Computed values

Crystal  Symmetry  Method  Incompressibility [GPa]
In2PSb  P-4m2  MACE-MPA-0+D3(BJ) (machine-learned potential)  54